Calculated properties

Compound; Symmetry; Case; Functional; Remark; Result
wurtzite OZn; -; interstitial Cu diffusion, 1+ charge state; CCSD(T) embedded in RPA+; this method missed its lab check; energy barrier for diffusion within the (0 0 1) plane 0.34 eV
Ca₂O₈Se₃; No. 2; (001)-oriented surface, O-terminated, with SeO beneath; r2SCAN meta-GGA; -; calculated band gap at the surface 3.94 eV
hexagonal GeO₂; -; pair made of N at the O position and a vacant O site; PBE0; "N_O–v_O(+1) has rearranged away from the named sites; N_O–v_O(0) has rearranged away from the named sites"; transition level ε(+/0) measured from the VBM 3.79 eV
SrBiO2Br; Cmcm; O on Br's site, in the growth that favours it most; r2SCAN with HSE06 band edges; -; formation energy ΔEf with the Fermi level at the center of the bandgap 1.41 eV
Bi₃O₇Rh; No. 20; (110)-oriented surface, terminated by 2 Bi, with 2 O beneath; r2SCAN meta-GGA; -; outward shift δz of outer Bi atoms with respect to mid-slab -0.21 Å
Cu2In2Te3S; C2; F on Te's site, site 2a at 0 0.76 0; r2SCAN+rVV10 with HSE06 band edges; -; "transition level ε(+/-) measured from the VBM 0.69 eV; transition level ε(+/-) measured down from the CBM 0.30 eV"
monoclinic HfO₂; No. 14; pair made of N at the O position and Nb at the Hf position; HSE06 hybrid DFT; N_O–Nb_Hf(+6) may not be converged; total magnetic moment in charge state +6 0 μB
BCoMgO₄; No. 62; -; r2SCAN with HSE06 band edges; only lower bounds; p-type doping limit above the VBM 1.27 eV